First-principles data

With PBE0-D3(BJ)//ωB97X-D3(BJ), we obtain for the gas-phase dissociative ionization e⁻ + nOctSH → CH3CH2CH2CH2CH2CH2CH2CH2⁺ (rearranged) + SH + 2 e⁻ (parent molecule: 1-octanethiol) (remark: not checked against measurements) a thermochemical threshold at 0 K of 9.87 eV.
With rev-vdW-DF2, we obtain for the reaction SiCl2OC(CH3)(CHC(CH3)(O))* → acac* + SiCl2* on Ni/Si-terminated NiSi(111) (acac: acetylacetonate) a d(O–Si) at the transition state for the bond being cleaved of 1.85 Å, a magnitude of the imaginary vibrational wavenumber at the saddle point, slab kept rigid of 77 cm⁻¹, a net QTAIM charge on the adsorbate in the transition state of -1.93 e and a change in forward activation energy on including zero-point energy of -0.05 eV.
Calculations on the reaction O-H* + MoCl5 → O-MoCl4* + HCl at a full inhibitor layer of hexafluoroacetylacetone (enol) (bound by Hhfac + OH* → C5HO2F6* + H2O; 2.7 per nm²) on amorphous Al$_2$O$_3$ surface with an OH density of 7.2 nm⁻² (lateral cell area: 1.11 nm²) with r2SCAN+rVV10 (remark: one patch of a glass that a learned potential made; the slab has a lower form) yield a r‡(H–Cl) for the reacting atoms of 1.47 Å, a r‡(Mo–O) for the reacting atoms of 1.94 Å, a r‡(O–H) for the reacting atoms of 1.29 Å and a r‡(Mo–Cl) for the reacting atoms of 2.60 Å.
With rev-vdW-DF2, we obtain for the dissociation of adsorbed CH$_2$CHO into adsorbed CH$_2$CO and H on Mo(110) (remark: this method missed its lab check) a reaction barrier measured from the adsorbed reactant of 0.57 eV.
With DFT (r2SCAN), we obtain for a Ga atom (neighbours O at 1.84, 1.86, 1.86 and 1.97 Å; nearest metal Ga at 2.85 Å; 4.83 Å from the defect) at an O vacancy (charge +1; the missing O was bonded to 3 Ga; nearest metals Ga at 1.8 Å, Ga at 2.1 Å, Ga at 2.6 Å, Ga at 3.1 Å and Ga at 3.1 Å) in amorphous GaZnO_x (Ga/Zn = 5/1) (remark: not checked against measurements; a learned potential made the glass; this method's Ga and In couplings were 30 to 70% too small in two measured radicals; the isotropic part lacks core polarization; this form is never the stable one in HSE06) a ⁶⁹Ga isotropic hyperfine coupling constant of 27.7 MHz, a smallest-magnitude ⁶⁹Ga A-tensor principal value of 25.8 MHz, a principal ⁶⁹Ga hyperfine coupling constant of intermediate magnitude of 26.4 MHz and a ⁶⁹Ga hyperfine principal value (largest in magnitude) of 31.0 MHz.
With ωB97M-V/C-PCM//B3LYP-D4, we obtain for the oxidation by CH3COOOH in aqueous solution of the Ge–Si bond in SiGe under native oxide (modeled as a Ge(OSiH$_3$)(SiH$_3$)$_2$-SiH$_3$ cluster) (3 extra explicit H2O, [etchant] = 1 M, multistep oxidation pathway) (remark: this method missed its lab check) a Gibbs free energy of association of the separated reactants into the reactant complex at 25 °C of 27.0 kJ mol⁻¹, a free energy of TS1 (Si–O formation with H transfer) relative to the isolated reactants at 25 °C of 90.7 kJ mol⁻¹, a ΔG of the pre-cleavage intermediate measured from the separated reactants at 25 °C of 77.3 kJ mol⁻¹, a Gibbs energy of the second transition state relative to the separated reactants (Ge-O forms, Ge-Si breaks, O-O breaks and H transfer, 25 °C) of 90.5 kJ/mol and a relative free energy of the product complex (PC) at 25 °C, with the sum of the isolated reactants set to zero of -434.8 kJ mol⁻¹.
Calculations on gaseous Nb2Cl6O2 in the saturated vapor over solid NbOCl3 (P$\bar{4}$21m chain phase, primitive cell of 4 formula units) with r2SCAN+rVV10//rev-vdW-DF2 (remark: the same calculation in rev-vdW-DF2 missed its lab check on differences between like compounds; melting and decomposition are ignored; the crystal's vibrations may need more k-points) yield a vapor mole fraction y$_i$ at P$_{sat}$ = 1 Torr of 8.5e-05.
With DFT (r2SCAN), we obtain for B on Ce's site in ceria (CeO2) (Fm-3m) a nearest-neighbour distance d$_{NN}$ of B (neighbour: O), charge +3 of 1.44 Å, a magnitude of the B displacement from its lattice site for defect charge +3 of 1.01 Å, a nearest-neighbour distance d$_{NN}$ of B (neighbour: O), charge -1 of 1.37 Å and a magnitude of the B displacement from its lattice site for defect charge -1 of 1.37 Å.
Calculations on a C atom (bonded to 3 H and N; one of 2 alike) of intact adsorbed HNMe2 on beta-Si$_3$N$_4$ (0001) (clean surface) (surface coverage 0.67 nm⁻²) with HSE06 ΔSCF on r2SCAN+rVV10 geometries (remark: not checked against measurements; the surface is metastable, as it has a lower form) yield a core-level C 1s binding-energy shift (relative to C bonded to 3 H and N in gaseous HNMe2) of 0.33 eV.
With RPBE, we obtain for the (110)-oriented bcc Mo/CsCl-type IrAl heterojunction (lowest layer listed first, 4 and 2 surface cells matched, strain within 2.6%, close-packed rows parallel) (remark: the same calculation in r2SCAN missed its lab check; an idealized interface) a W$_{ad}$ of the Mo/IrAl interface with Mo below of 4.14 J/m^2.
With DFT (r2SCAN), we obtain for the B$_{\mathrm{Si}}$–P$_{\mathrm{Si}}$ complex in α-quartz SiO$_2$ (charge 0, C1 symmetry, local vibrational mode: the 5th highest of 6, in a phonon gap) a normalized kinetic energy distribution (KED) weight in the mode for a neighboring O atom 1.38 Å away from the defect's B of 0.25, a normalized kinetic energy distribution (KED) weight of the Si atom contributing most to the mode out of 3 nearby of 0.24, a fraction of the mode's kinetic energy localized on the defect's B atom of 0.20, a mode kinetic energy fraction on O at 1.37 Å from the defect B atom (higher value of 2 such neighbors) of 0.08, a fractional contribution of a nearby silicon atom to the kinetic energy of the mode (2nd highest of 3 such contributions) of 0.08 and a proportion of the vibrational mode's kinetic energy carried by an O neighbour 1.37 Å away from the B of the defect (lesser share of 2 such neighbours) of 0.06.
With r2SCAN+rVV10, we obtain for a freestanding ($\bar{1}$01)-oriented monoclinic ZrO$_2$ (P21/c) thin film with a thickness of 8 cation layers (2×1 lateral cell, bare surfaces) (remark: not checked against measurements) a surface energy γ (mean of both faces) of 1.65 J/m^2, a relative energy with the bulk monoclinic (P21/c) phase set to zero of 456.5 meV per cation and an abs(E$_{vac}$(top face) − E$_{vac}$(bottom face)) of 0.00 eV.
Calculations on the reaction Hf(NMe2)4 → C8H23HfN4* + H* (by C-H scission; Hf(NMe2)4 = tetrakis(dimethylamido)hafnium) at a full inhibitor layer of butylamine (bound by BuNH2 → C4H10N* + ½ H2; 6.1 per nm²) on clean Cu(111) surface (1.48 nm² slab cell, gas phase at 10 Pa) with transition-state theory on r2SCAN+rVV10 (remark: not checked against measurements; a surface atom is drawn up, over an unknown barrier; from a constrained structure, not a true saddle; the final products' energy is unknown; with estimated vibrations) yield a log10 of the net rate per site in s⁻¹ at 150 °C, for this reaction in the absence of competing ones of -51.8, a log10 of the net rate per site in s⁻¹ at 250 °C, for this reaction in the absence of competing ones of -42.9 and a log10 of the net rate per site in s⁻¹ at 350 °C, for this reaction in the absence of competing ones of -36.9.
With r2SCAN+rVV10, we obtain for the reaction Mg (adatom) + Ga (top layer) → Mg (top layer) + Ga (adatom) (incorporation of an adatom) on clean GaN(11$\bar{2}$0) surface (1.14 nm² slab cell) a Bader charge of the Mg atom (as an adatom) of 1.10 e and a Bader charge of the Mg atom (in the top layer) of 1.70 e.
With B2GP-PLYP-D3(BJ)//ωB97X-D3(BJ), we obtain for the gas-phase dissociative electron attachment e⁻ + Ti(C5Me5)(OMe)2 → Ti(OMe)2 + C5Me5⁻ (remark: not checked against measurements) a thermochemical threshold at 0 K of 2.72 eV.
Calculations on Co at the (10-11)[1-210] symmetric tilt grain boundary in hcp Ru (substituting for Ru, 2.53 solute atoms per nm²) with DFT-LDA (remark: the functionals differ on the solute's moment) yield a Co impurity moment of 0.00 μB.